Computed values

When an O vacancy with added N near the interface of monoclinic HfO2(001) on amorphous SiO2 (5.9 Å into the monoclinic HfO2 from interface 1) is calculated with HSE06 (remark: one site in one model), the net spin magnetic moment in charge state +4 is 1 μ_B, the d(N–O), shortest bond of the N atom, q = +4 is 1.333 Å, the intrinsic atomic orbital (IAO) partial charge of N in charge state +4 is 0.08 e and the largest Hirshfeld atomic magnetic moment, on N, in charge state +4 is 0.47 μ_B.